Calculated properties

With r2SCAN+D3(BJ), we obtain for a boron dopant on a sulfur site in GaS (#166) (1/14 substitution) (remark: doubtful) a mean distance from the doped site to its 3 nearest neighbours of 2.023 Å. Calculations on a (010) film of MgPd3P (about 8 Å thick (on the ordered crystal's own axes)) with HSE06 yield a calculated band gap of 0.00 eV. Calculations on an arsenic dopant on a germanium site in AuBaGe (#198) (1/8 substitution) with GGA-PBEsol yield a substitution energy of -0.45 eV. Calculations on a germanium dopant on a gallium site (next to 1 In, 2 S and 1 Se) in a sheet of Ga3In3SSe5 (1/9 substitution) with GGA-PBEsol (remark: doubtful) yield a work function of 4.64 eV. Calculations on the (100) surface of Hf5C4N (C2/m) (9.4 Å film) with BEEF-vdW yield a work function of 4.29 eV. Calculations on Ta substituting for Hf in HfPtGa6 (R-3m) (12.5% Ta) with mBEEF yield a density of states within about 0.4 eV of the Fermi level of 0.286 states/eV per atom. Calculations on a (110) slab of W5V3 (#123) (10.9 Å thick film) with HSE06 yield a work function of 4.99 eV. Calculations on a neutral gallium self-interstitial in GaInNAs (#25) (supercell of 32 atoms) with vdW-DF-cx yield a density of states within about 0.4 eV of the Fermi level of 0.158 states/eV per atom. With vdW-DF-cx, we obtain for a carbon dopant on a nitrogen site (next to 3 Ta and 3 V) in V2NbTaN4 (#187) (1/16 substitution) a density of states within about 0.4 eV of the Fermi level of 0.349 states/eV per atom. With r2SCAN+SOC, we obtain for In2Ti6Se (#225) a volume of 18.9 Å³/atom. With r²SCAN, we obtain for PbZnCu2Se4 (#42) a density of states within about 0.4 eV of the Fermi level of 0.351 states/eV per atom. With HSE06, we obtain for SnGeO4 (Cmmm) a calculated band gap of 3.05 eV. Calculations on the (10-10) surface of SrCaF2 (R-3m) (11.8 Å film) with GGA-PBEsol yield a density of states within about 0.2 eV of the Fermi level of 0.325 states/eV per atom. With optPBE-vdW, we obtain for the (001) surface of Hf2CoNi6 (C2/m) (17.8 Å film) (remark: doubtful) a work function of 5.04 eV. With r²SCAN, we obtain for a (10-10) slab of SnRhLa (#189) (6.4 Å thick film) a work function of 2.44 eV. Calculations on a chlorine dopant on a selenium site (site 4 of 6) in Ga2In2SSe3 (#156) (x_Cl = 4.17%) with PBEsol+D3(BJ) yield a calculated gap between filled and empty levels of 0.000 eV. With GGA-PBEsol, we obtain for AlRu3IrTa3 (#107) a formation energy of -0.49 eV/atom. With HISS, we obtain for AuRbSe (#63) a calculated smallest direct gap of 3.188 eV. With WC, we obtain for a calcium dopant on a barium site in Zn2Ba (#74) (1/8 substitution) a density of states within about 0.4 eV of the Fermi level of 0.640 states/eV per atom. With SOGGA, we obtain for a (11-20) slab of Zr4Sb2AsP (#164) (5.7 Å thick film) a work function of 4.02 eV. Calculations on a calcium dopant on an indium site in Cu3Au-type InPt3 (1/8 substitution) with LDA (VWN) yield a density of states within about 0.4 eV of the Fermi level of 0.722 states/eV per atom. Calculations on a (101) slab of Pd2NbZr3 (#123) (12.7 Å thick film) with HSE06 yield a calculated band gap of 0.00 eV. Calculations on AlNiPdHf (#164) with r2SCAN+SOC yield a density of states within about 0.4 eV of the Fermi level of 0.481 states/eV per atom. Calculations on an arsenic dopant on a selenium site in Zr3Se2Te4 (#164) (1/8 substitution) with MACE-MPA-0 (machine-learned potential) (remark: doubtful: it includes the strain energy of another functional's geometry) yield a substitution energy of 1.86 eV.